Simulation summary

Compound; Symmetry; Theory; Computed band gap [eV]; experiment
S; P3221; hybrid DFT (HSE06); 2.94; S (Fddd): band gap 2.65 eV (298 K)
Hf3Pd3Sb4; I-43d; hybrid DFT (HSE06); 0.97; -